At the r²SCAN level, cleavage along a (111) plane doped with Re at Al sites in Al (Fm-3m) (3.63 Re atoms/nm² (1 per 4 primitive surface cells), charge-neutral supercell, cleaved between atomic layers 2.30 Å apart) shows a tensile stress across the cleavage plane when rigidly opened by 0.25 Å of 14.0 GPa, a tensile stress across the cleavage plane when rigidly opened by 0.45 Å of 17.6 GPa, a tensile stress across the cleavage plane when rigidly opened by 0.51 Å of 17.7 GPa, a tensile stress across the cleavage plane when rigidly opened by 0.65 Å of 16.9 GPa, a tensile stress across the cleavage plane when rigidly opened by 0.9 Å of 13.5 GPa and a tensile stress across the cleavage plane when rigidly opened by 1.4 Å of 7.56 GPa.
According to r²SCAN, cleavage along a (111) plane doped with Li at Rh sites in Rh (Fm-3m) (4.0 Li atoms/nm² (1 per 4 primitive surface cells), charge-neutral supercell, cleaved between atomic layers 2.19 Å apart) has a tensile stress across the cleavage plane when rigidly opened by 0.25 Å of 26.5 GPa, a tensile stress across the cleavage plane when rigidly opened by 0.45 Å of 31.7 GPa, a tensile stress across the cleavage plane when rigidly opened by 0.49 Å of 31.9 GPa, a tensile stress across the cleavage plane when rigidly opened by 0.65 Å of 30.5 GPa, a tensile stress across the cleavage plane when rigidly opened by 0.9 Å of 25.6 GPa and a tensile stress across the cleavage plane when rigidly opened by 1.4 Å of 14.9 GPa.
At the r²SCAN level, brittle cleavage on a (111) plane containing an interstitial hydrogen layer in Ir (Fm-3m) (3.91 H atoms/nm² (1 per 4 primitive surface cells), charge-neutral supercell, cleaved between atomic layers 2.22 Å apart) shows a tensile stress across the cleavage plane when rigidly opened by 2.2 Å of 3.36 GPa.
According to r²SCAN, (111) cleavage of Al1 Ni1 (Pm-3m) (cleavage between adjacent Ni and Al planes spaced 0.83 Å apart) has a tensile stress across the cleavage plane when rigidly opened by 0.15 Å of 15.5 GPa, a tensile stress across the cleavage plane when rigidly opened by 0.3 Å of 24.2 GPa, a tensile stress across the cleavage plane when rigidly opened by 0.45 Å of 28.1 GPa, a tensile stress across the cleavage plane when rigidly opened by 0.6 Å of 29.6 GPa, a tensile stress across the cleavage plane when rigidly opened by 0.8 Å of 28.2 GPa and a tensile stress across the cleavage plane when rigidly opened by 1.05 Å of 24.6 GPa.
According to r²SCAN, (11-20) cleavage of Ga1 N1 (P6₃mc) (wurtzite phase, interplanar distance 1.59 Å at the cut, each surface terminated by Ga and N) has a tensile stress across the cleavage plane when rigidly opened by 0.15 Å of 23.0 GPa, a tensile stress across the cleavage plane when rigidly opened by 0.3 Å of 34.5 GPa, a tensile stress across the cleavage plane when rigidly opened by 0.45 Å of 38.2 GPa, a tensile stress across the cleavage plane when rigidly opened by 0.49 Å of 38.5 GPa, a tensile stress across the cleavage plane when rigidly opened by 0.6 Å of 37.6 GPa and a tensile stress across the cleavage plane when rigidly opened by 0.8 Å of 32.9 GPa.
At the r²SCAN level, (001) cleavage of Al1 Ti1 (P4/mmm) (L10, fracture between atomic planes spaced 2.03 Å apart, exposing Ti on one face and Al on the other) (remark: r2SCAN probably overstates the clean faces' magnetism) shows a tensile stress across the cleavage plane when rigidly opened by 1.4 Å of 19.8 GPa, a tensile stress across the cleavage plane when rigidly opened by 1.9 Å of 13.4 GPa, a tensile stress across the cleavage plane when rigidly opened by 2.6 Å of 5.72 GPa and a tensile stress across the cleavage plane when rigidly opened by 3.6 Å of 1.11 GPa.
According to PBEsol, brittle cleavage on a (0001) plane containing an interstitial hydrogen layer in Co (P6₃/mmc) (2 H per primitive in-plane unit cell (planar density 38.25 × 10¹⁴ cm⁻²), electrically neutral cell, fracture plane between layers originally 1.98 Å apart) has a tensile stress across the cleavage plane when rigidly opened by 0.25 Å of 28.4 GPa, a tensile stress across the cleavage plane when rigidly opened by 0.45 Å of 33.4 GPa, a tensile stress across the cleavage plane when rigidly opened by 0.65 Å of 31.1 GPa, a tensile stress across the cleavage plane when rigidly opened by 0.9 Å of 24.1 GPa, a tensile stress across the cleavage plane when rigidly opened by 1.4 Å of 10.0 GPa and a tensile stress across the cleavage plane when rigidly opened by 2.2 Å of 2.08 GPa.
At the r²SCAN level, cleavage on the (01-12) plane of LiNbO3 (R3c) (LiNbO3-type structure, cut between atomic planes 0.98 Å apart, with Li outermost on one side and O on the other) shows a tensile stress across the cleavage plane when rigidly opened by 0.15 Å of 11.9 GPa, a tensile stress across the cleavage plane when rigidly opened by 0.3 Å of 17.4 GPa, a tensile stress across the cleavage plane when rigidly opened by 0.45 Å of 19.2 GPa, a tensile stress across the cleavage plane when rigidly opened by 0.49 Å of 19.2 GPa, a tensile stress across the cleavage plane when rigidly opened by 0.6 Å of 18.8 GPa and a tensile stress across the cleavage plane when rigidly opened by 0.8 Å of 16.9 GPa.
At the r²SCAN level, (01-12) cleavage of Bi (R-3m) (structure type A7, atomic plane spacing at the cut: 3.07 Å) shows a tensile stress across the cleavage plane when rigidly opened by 1.05 Å of 5.00 GPa, a tensile stress across the cleavage plane when rigidly opened by 1.4 Å of 3.36 GPa, a tensile stress across the cleavage plane when rigidly opened by 1.9 Å of 1.68 GPa, a tensile stress across the cleavage plane when rigidly opened by 2.6 Å of 0.55 GPa and a tensile stress across the cleavage plane when rigidly opened by 3.6 Å of 0.12 GPa.
According to r²SCAN, cleavage on the (110) plane of WSi2 (I4/mmm) (C11b structure, cut between atomic planes 2.27 Å apart, with W and Si outermost on both sides) has a tensile stress across the cleavage plane when rigidly opened by 1.05 Å of 28.7 GPa, a tensile stress across the cleavage plane when rigidly opened by 1.4 Å of 17.9 GPa, a tensile stress across the cleavage plane when rigidly opened by 1.9 Å of 7.25 GPa, a tensile stress across the cleavage plane when rigidly opened by 2.6 Å of 2.52 GPa and a tensile stress across the cleavage plane when rigidly opened by 3.6 Å of 0.66 GPa.
At the r²SCAN level, (111) cleavage of Al3 Sc1 (Pm-3m) (L12 structure, cut between atomic planes 2.36 Å apart, with Al and Sc outermost on both sides) shows a tensile stress across the cleavage plane when rigidly opened by 0.15 Å of 9.43 GPa, a tensile stress across the cleavage plane when rigidly opened by 0.3 Å of 15.3 GPa, a tensile stress across the cleavage plane when rigidly opened by 0.45 Å of 18.2 GPa, a tensile stress across the cleavage plane when rigidly opened by 0.6 Å of 19.0 GPa, a tensile stress across the cleavage plane when rigidly opened by 0.8 Å of 18.0 GPa and a tensile stress across the cleavage plane when rigidly opened by 1.05 Å of 15.1 GPa.
At the r²SCAN level, brittle cleavage on a (0001) plane containing an interstitial hydrogen layer in Ru (P6₃/mmc) (2 H per primitive in-plane unit cell (planar density 31.58 × 10¹⁴ cm⁻²), electrically neutral cell, fracture plane between layers originally 2.13 Å apart) shows a tensile stress across the cleavage plane when rigidly opened by 0.25 Å of 25.2 GPa, a tensile stress across the cleavage plane when rigidly opened by 0.45 Å of 30.3 GPa, a tensile stress across the cleavage plane when rigidly opened by 0.65 Å of 28.7 GPa, a tensile stress across the cleavage plane when rigidly opened by 0.9 Å of 22.8 GPa, a tensile stress across the cleavage plane when rigidly opened by 1.4 Å of 10.8 GPa and a tensile stress across the cleavage plane when rigidly opened by 2.2 Å of 3.06 GPa.
According to r²SCAN, (10-10) cleavage of Zn (P6₃/mmc) (cut across the 1.51 Å interlayer gap) has a tensile stress across the cleavage plane when rigidly opened by 0.15 Å of 9.30 GPa, a tensile stress across the cleavage plane when rigidly opened by 0.3 Å of 13.7 GPa, a tensile stress across the cleavage plane when rigidly opened by 0.45 Å of 15.5 GPa, a tensile stress across the cleavage plane when rigidly opened by 0.53 Å of 15.8 GPa, a tensile stress across the cleavage plane when rigidly opened by 0.6 Å of 15.4 GPa and a tensile stress across the cleavage plane when rigidly opened by 0.8 Å of 12.6 GPa.
At the r²SCAN level, (100) cleavage of Ba1 O3 Ti1 (P4mm) (tetragonal perovskite structure, cut between atomic planes 1.99 Å apart, with Ti and O outermost on one side and Ba and O on the other) (remark: in r2SCAN the structure is unstable, or nearly so, even before it's strained) shows a tensile stress across the cleavage plane when rigidly opened by 0.15 Å of 12.0 GPa, a tensile stress across the cleavage plane when rigidly opened by 0.3 Å of 16.9 GPa, a tensile stress across the cleavage plane when rigidly opened by 0.45 Å of 18.2 GPa, a tensile stress across the cleavage plane when rigidly opened by 0.6 Å of 17.7 GPa, a tensile stress across the cleavage plane when rigidly opened by 0.8 Å of 15.5 GPa and a tensile stress across the cleavage plane when rigidly opened by 1.05 Å of 12.2 GPa.
At the r²SCAN level, (100) cleavage of C (Fd-3m) (cut across the 0.89 Å interlayer gap) shows a tensile stress across the cleavage plane when rigidly opened by 1.05 Å of 88.1 GPa, a tensile stress across the cleavage plane when rigidly opened by 1.4 Å of 30.8 GPa, a tensile stress across the cleavage plane when rigidly opened by 1.9 Å of 6.92 GPa, a tensile stress across the cleavage plane when rigidly opened by 2.6 Å of 2.93 GPa and a tensile stress across the cleavage plane when rigidly opened by 3.6 Å of 0.68 GPa.
According to r²SCAN, cleavage through a sheet of Ga on Cu sites in the (111) plane of Cu (Fm-3m) (4.52 Ga per nm² or 1 per 4 primitive cells of the plane, neutral cell, cut between atomic planes 2.06 Å apart) has a tensile stress across the cleavage plane when rigidly opened by 0.25 Å of 17.4 GPa, a tensile stress across the cleavage plane when rigidly opened by 0.45 Å of 20.2 GPa, a tensile stress across the cleavage plane when rigidly opened by 0.65 Å of 18.9 GPa, a tensile stress across the cleavage plane when rigidly opened by 0.9 Å of 15.6 GPa, a tensile stress across the cleavage plane when rigidly opened by 1.4 Å of 9.28 GPa and a tensile stress across the cleavage plane when rigidly opened by 2.2 Å of 3.19 GPa.
According to PBEsol, cleavage along a (110) plane doped with Sn at Fe sites in Fe (Im-3m) (4.55 Sn atoms/nm² (1 per 4 primitive surface cells), charge-neutral supercell, cleaved between atomic layers 1.97 Å apart) has a tensile stress across the cleavage plane when rigidly opened by 0.25 Å of 26.4 GPa, a tensile stress across the cleavage plane when rigidly opened by 0.45 Å of 32.9 GPa, a tensile stress across the cleavage plane when rigidly opened by 0.53 Å of 33.3 GPa, a tensile stress across the cleavage plane when rigidly opened by 0.65 Å of 32.5 GPa, a tensile stress across the cleavage plane when rigidly opened by 0.9 Å of 27.6 GPa and a tensile stress across the cleavage plane when rigidly opened by 1.4 Å of 16.2 GPa.
According to r²SCAN, cleavage through a sheet of Ge on Ag sites in the (111) plane of Ag (Fm-3m) (3.42 Ge per nm² or 1 per 4 primitive cells of the plane, neutral cell, cut between atomic planes 2.37 Å apart) has a tensile stress across the cleavage plane when rigidly opened by 2.2 Å of 2.36 GPa.
At the r²SCAN level, cleavage on the (100) plane of Nb (Im-3m) (cut between atomic planes 1.65 Å apart) shows a tensile stress across the cleavage plane when rigidly opened by 0.15 Å of 12.0 GPa, a tensile stress across the cleavage plane when rigidly opened by 0.3 Å of 20.5 GPa, a tensile stress across the cleavage plane when rigidly opened by 0.45 Å of 25.6 GPa, a tensile stress across the cleavage plane when rigidly opened by 0.6 Å of 28.4 GPa, a tensile stress across the cleavage plane when rigidly opened by 0.8 Å of 29.4 GPa and a tensile stress across the cleavage plane when rigidly opened by 1.05 Å of 26.9 GPa.
According to r²SCAN, cleavage on the (110) plane of TaAl3 (I4/mmm) (D022 structure, cut between atomic planes 1.36 Å apart, with Al outermost on one side and Ta and Al on the other) has a tensile stress across the cleavage plane when rigidly opened by 1.4 Å of 16.1 GPa, a tensile stress across the cleavage plane when rigidly opened by 1.9 Å of 7.47 GPa, a tensile stress across the cleavage plane when rigidly opened by 2.6 Å of 2.90 GPa and a tensile stress across the cleavage plane when rigidly opened by 3.6 Å of 0.92 GPa.
At the r²SCAN level, (210) cleavage of Cl1 Na1 (Fm-3m) (interlayer spacing 1.25 Å at the cut, mixed Na/Cl termination on both faces) shows a tensile stress across the cleavage plane when rigidly opened by 0.15 Å of 2.29 GPa, a tensile stress across the cleavage plane when rigidly opened by 0.3 Å of 3.49 GPa, a tensile stress across the cleavage plane when rigidly opened by 0.45 Å of 4.07 GPa, a tensile stress across the cleavage plane when rigidly opened by 0.56 Å of 4.03 GPa, a tensile stress across the cleavage plane when rigidly opened by 0.6 Å of 4.16 GPa and a tensile stress across the cleavage plane when rigidly opened by 0.8 Å of 3.93 GPa.
According to r²SCAN, (110) cleavage of As1 Ga1 (F-43m) (interlayer spacing 2.00 Å at the cut, mixed Ga/As termination on both faces) has a tensile stress across the cleavage plane when rigidly opened by 1.05 Å of 13.8 GPa, a tensile stress across the cleavage plane when rigidly opened by 1.4 Å of 9.77 GPa, a tensile stress across the cleavage plane when rigidly opened by 1.9 Å of 5.02 GPa, a tensile stress across the cleavage plane when rigidly opened by 2.6 Å of 1.82 GPa and a tensile stress across the cleavage plane when rigidly opened by 3.6 Å of 0.37 GPa.
According to r²SCAN, cleavage on the (10-11) plane of SiO2 (P3121) (α-quartz structure, a corrugated cut whose sides interlock by 0.76 Å, with O outermost on both sides) (remark: the electronic state may change as the cut opens; this cut was chosen for its relaxed work, and a flat one may break fewer bonds; the indices depend on the axes' setting, which may be turned 180° about c from the usual one) has a tensile stress across the cleavage plane when rigidly opened by 0.15 Å of 27.1 GPa, a tensile stress across the cleavage plane when rigidly opened by 0.3 Å of 40.6 GPa, a tensile stress across the cleavage plane when rigidly opened by 0.45 Å of 45.7 GPa, a tensile stress across the cleavage plane when rigidly opened by 0.53 Å of 46.3 GPa, a tensile stress across the cleavage plane when rigidly opened by 0.6 Å of 45.9 GPa and a tensile stress across the cleavage plane when rigidly opened by 0.8 Å of 42.1 GPa.
At the r²SCAN level, (112) cleavage of Mo1 Si2 (I4/mmm) (C11b, Si termination on both faces, layer spacing 0.67 Å at the cleavage plane) shows a tensile stress across the cleavage plane when rigidly opened by 0.15 Å of 20.9 GPa, a tensile stress across the cleavage plane when rigidly opened by 0.3 Å of 33.3 GPa, a tensile stress across the cleavage plane when rigidly opened by 0.45 Å of 39.8 GPa, a tensile stress across the cleavage plane when rigidly opened by 0.6 Å of 42.4 GPa, a tensile stress across the cleavage plane when rigidly opened by 0.67 Å of 42.6 GPa and a tensile stress across the cleavage plane when rigidly opened by 0.8 Å of 41.7 GPa.
According to r²SCAN, (110) cleavage of Ca1 F2 (Fm-3m) (fluorite phase, cleavage across a 1.92 Å interlayer gap, exposing calcium and fluorine on each face) has a tensile stress across the cleavage plane when rigidly opened by 0.15 Å of 7.46 GPa, a tensile stress across the cleavage plane when rigidly opened by 0.3 Å of 11.0 GPa, a tensile stress across the cleavage plane when rigidly opened by 0.45 Å of 12.2 GPa, a tensile stress across the cleavage plane when rigidly opened by 0.49 Å of 12.3 GPa, a tensile stress across the cleavage plane when rigidly opened by 0.6 Å of 12.0 GPa and a tensile stress across the cleavage plane when rigidly opened by 0.8 Å of 10.8 GPa.
At the r²SCAN level, cleavage on the (111) plane of CeO2 (Fm-3m) (fluorite-type structure, cut between atomic planes 1.57 Å apart, with O outermost on both sides) shows a tensile stress across the cleavage plane when rigidly opened by 0.15 Å of 10.0 GPa, a tensile stress across the cleavage plane when rigidly opened by 0.3 Å of 14.0 GPa, a tensile stress across the cleavage plane when rigidly opened by 0.41 Å of 14.7 GPa, a tensile stress across the cleavage plane when rigidly opened by 0.45 Å of 14.6 GPa, a tensile stress across the cleavage plane when rigidly opened by 0.6 Å of 13.6 GPa and a tensile stress across the cleavage plane when rigidly opened by 0.8 Å of 11.3 GPa.
According to r²SCAN, cleavage along a (111) plane doped with Ga at Si sites in Si (Fd-3m) (1.95 Ga atoms/nm² (1 per 4 primitive surface cells), charge-neutral supercell, cleaved between atomic layers 2.36 Å apart) has a tensile stress across the cleavage plane when rigidly opened by 2.2 Å of 2.46 GPa.
According to r²SCAN, cleavage on the (211) plane of TiN (Fm-3m) (cut between atomic planes 0.86 Å apart, with Ti and N outermost on both sides) (remark: r2SCAN probably overstates the clean faces' magnetism) has a tensile stress across the cleavage plane when rigidly opened by 1.4 Å of 28.6 GPa, a tensile stress across the cleavage plane when rigidly opened by 1.9 Å of 14.6 GPa, a tensile stress across the cleavage plane when rigidly opened by 2.6 Å of 5.87 GPa and a tensile stress across the cleavage plane when rigidly opened by 3.6 Å of 1.73 GPa.
At the r²SCAN level, (10-11) cleavage of Be (P6₃/mmc) (cut across the 1.43 Å interlayer gap) shows a tensile stress across the cleavage plane when rigidly opened by 0.15 Å of 18.6 GPa, a tensile stress across the cleavage plane when rigidly opened by 0.3 Å of 29.9 GPa, a tensile stress across the cleavage plane when rigidly opened by 0.45 Å of 35.6 GPa, a tensile stress across the cleavage plane when rigidly opened by 0.6 Å of 37.8 GPa, a tensile stress across the cleavage plane when rigidly opened by 0.8 Å of 34.3 GPa and a tensile stress across the cleavage plane when rigidly opened by 1.05 Å of 21.5 GPa.
At the r²SCAN level, (100) cleavage of Mg1 O1 (Fm-3m) (interlayer spacing 2.10 Å at the cut, mixed Mg/O termination on both faces) shows a tensile stress across the cleavage plane when rigidly opened by 1.05 Å of 10.4 GPa, a tensile stress across the cleavage plane when rigidly opened by 1.4 Å of 5.94 GPa, a tensile stress across the cleavage plane when rigidly opened by 1.9 Å of 2.82 GPa, a tensile stress across the cleavage plane when rigidly opened by 2.6 Å of 0.98 GPa and a tensile stress across the cleavage plane when rigidly opened by 3.6 Å of 0.19 GPa.
According to r²SCAN, (101) cleavage of In (I4/mmm) (body-centred tetragonal structure, cut between atomic planes 2.72 Å apart) (remark: in r2SCAN the structure is unstable, or nearly so, even before it's strained) has a tensile stress across the cleavage plane when rigidly opened by 1.05 Å of 3.44 GPa, a tensile stress across the cleavage plane when rigidly opened by 1.4 Å of 2.64 GPa, a tensile stress across the cleavage plane when rigidly opened by 1.9 Å of 1.80 GPa, a tensile stress across the cleavage plane when rigidly opened by 2.6 Å of 0.79 GPa and a tensile stress across the cleavage plane when rigidly opened by 3.6 Å of 0.23 GPa.
At the r²SCAN level, brittle cleavage on a (10-10) plane containing an interstitial hydrogen layer in N4 Si3 (P6₃/m) (β-Si₃N₄ structure, H areal density 9.06 nm⁻² (2 per primitive 2D cell), charge-neutral cell, cleaved at an interlayer spacing of 1.24 Å, both surfaces Si-terminated) shows a tensile stress across the cleavage plane when rigidly opened by 0.25 Å of 23.3 GPa, a tensile stress across the cleavage plane when rigidly opened by 0.45 Å of 27.7 GPa, a tensile stress across the cleavage plane when rigidly opened by 0.5 Å of 27.9 GPa, a tensile stress across the cleavage plane when rigidly opened by 0.65 Å of 27.2 GPa, a tensile stress across the cleavage plane when rigidly opened by 0.9 Å of 23.8 GPa and a tensile stress across the cleavage plane when rigidly opened by 1.4 Å of 6.25 GPa.